Calculated properties

thermal ALD of CuAl on Al/Cu-terminated η2-CuAl(001) (axes b < c < a) from Cu(hfac)(cod), then AlI3, then H2, doses: 10 Pa for 2 s then 100 Pa for 10 s then 100 Pa for 10 s, with 5 s purges, cod: 1,5-cyclooctadiene, hfac: hexafluoroacetylacetonate by a mean-field microkinetic model on RPBE//rev-vdW-DF2 (worse than guessing on published processes) (remark: this model missed its lab check; the precursor already loosens a ligand as it lands; the model has no sink for the precursor's carbon, so any that stays limits growth; saturation is unsure, as dense layers rebuild the surface; etching, with solid C favoured; that may be false, as this functional puts deposition too far uphill; the amount may depend on the film's assumed reach; etching may be this functional's error) => net areal density of Al atoms added per cycle at 400 °C -7.5 atoms/nm², net areal density of Cu atoms added per cycle at 400 °C -7.5 atoms/nm²
thermal ALD of CuAl2 on Al/Cu-terminated θ-CuAl2(101) from [Cu(Me-amd)]2, then AlH3(N(CH3)3), doses: 10 Pa for 2 s then 100 Pa for 10 s, with 5 s purges, Me-amd: N,N'-dimethylacetamidinate by a mean-field microkinetic model on rev-vdW-DF2 (worse than guessing on published processes) (remark: this model missed its lab check; growth from the precursor alone may be false; the precursor already loosens a ligand as it lands; the model has no sink for the precursor's carbon, so any that stays limits growth; saturation is unsure, as dense layers rebuild the surface; the cycles deposit an excess of the co-reactant's metal, off the film's composition; the amount may depend on the film's assumed reach; the co-reactant alone keeps depositing its own metal) => net areal density of Al atoms added per cycle at 100 °C 10000 atoms/nm², net areal density of Cu atoms added per cycle at 100 °C 9.6 atoms/nm², net areal density of Al atoms added per cycle at 400 °C 1.1e+07 atoms/nm², net areal density of Cu atoms added per cycle at 400 °C 16 atoms/nm²
Al3Ti thermal ALD with alternating Ti(CH3)Cl3 and Al(C2H5)3 pulses, Ti(CH3)Cl3 first, on Al-terminated Al3Ti(110), doses: 10 Pa for 2 s then 100 Pa for 10 s, with 5 s purges by a mean-field microkinetic model on r²SCAN+rVV10//rev-vdW-DF2 (worse than guessing on published processes) (remark: this model missed its lab check; growth from the precursor alone may be false; the model has no sink for the precursor's carbon, so any that stays limits growth; saturation is unsure, as dense layers rebuild the surface; self-limited growth, off the film's composition, with solid TiC favoured; the amount may depend on the film's assumed reach) => net areal density of Al atoms added per cycle at 300 °C 13 atoms/nm², net areal density of Ti atoms added per cycle at 300 °C 20 atoms/nm²
thermal ALD of ZrAl3 on Al-terminated D023-ZrAl3(110) from Zr(N(CH3)2)3Cp, then Al(CH3)3, doses: 10 Pa for 2 s then 100 Pa for 10 s, with 5 s purges by a mean-field microkinetic model on rev-vdW-DF2 (worse than guessing on published processes) (remark: this model missed its lab check; the model has no sink for the precursor's carbon, so any that stays limits growth; no growth of ZrAl3, with solid ZrC favoured; that may be false, as this functional puts deposition too far uphill) => net areal density of Al atoms added per cycle at 100 °C 0.00 atoms/nm², net areal density of Zr atoms added per cycle at 100 °C 0.00 atoms/nm²
thermal atomic layer deposition of NiAl on the Al-terminated NiAl(100) surface from NiCp(NO) followed by AlH(CH3)2, doses: 10 Pa for 2 s then 100 Pa for 10 s, with 5 s purges by a mean-field microkinetic model on r²SCAN+rVV10//rev-vdW-DF2 (worse than guessing on published processes) (remark: this model missed its lab check; growth from the precursor alone may be false; the precursor already loosens a ligand as it lands; the model has no sink for the precursor's carbon, so any that stays limits growth; saturation is unsure, as dense layers rebuild the surface; no growth of NiAl, with solid AlN favoured; that may be false, as this functional puts deposition too far uphill; the co-reactant alone keeps depositing its own metal) => net areal density of Al atoms added per cycle at 100 °C 0.00 atoms/nm², net areal density of Ni atoms added per cycle at 100 °C 0.00 atoms/nm²
thermal ALD of TiAl on Al-terminated γ-TiAl(110) from TiCpCl3, then Al(C2H5)3, doses: 10 Pa for 2 s then 100 Pa for 10 s, with 5 s purges by a mean-field microkinetic model on RPBE//rev-vdW-DF2 (worse than guessing on published processes) (remark: this model missed its lab check; the model has no sink for the precursor's carbon, so any that stays limits growth; no growth of TiAl, with solid TiC favoured; that may be false, as this functional puts deposition too far uphill; not yet steady) => net areal density of Al atoms added per cycle at 300 °C 0.069 atoms/nm², net areal density of Ti atoms added per cycle at 300 °C 0.00 atoms/nm²